DFT results

C16H12N2O8 (space group P-1), V_N defect, 2i Wyckoff site with reduced coordinates (0.23, 0.19, 0.63) by DD-RSH-CAM → (0/−) defect level above the top of the valence band 4.21 eV, (0/−) defect level below the bottom of the conduction band 0.53 eV
lutetium titanium oxide (Lu2Ti4O11) (space group C2/c), Ti_i defect by HSE06 → (0/−) defect level above the top of the valence band 4.26 eV, (0/−) defect level below the bottom of the conduction band 0.54 eV
calcium gallium oxide (Ca5Ga6O14) (space group Cmc2_1), F_O defect, Wyckoff 8b, (x, y, z) = (0.16, 0.15, 0.91) by r2SCAN with HSE06 band edges → (+/0) defect level above the top of the valence band 4.14 eV, (+/0) defect level below the bottom of the conduction band 0.77 eV
low-temperature Ru2Ge3, P_Ge defect, 8d site (0.07, 0.22, 0.96) by r2SCAN with HSE06 band edges → (+/0) defect level above the top of the valence band 0.86 eV, (+/0) defect level below the bottom of the conduction band 0.01 eV